r2SCAN+rVV10 predicts that a perovskite cell of 8 CaTiO₃ units with co-substitution of 2 Ca by Ba and 2 Ti by Hf (SQS (one configuration), zero-stress relaxation, space group Cc) (remark: not checked against measurements) has a Ca-site ECoN of 7.6, a maximum atomic displacement of Ca relative to its ideal position of 0.48 Å, a mean titanium–ligand distance of 1.935 Å, a minimum first-shell bond length R_min of Ti of 1.810 Å, a Ti-site ECoN of 5.2 and a maximum atomic displacement of Ti relative to its ideal position of 0.22 Å.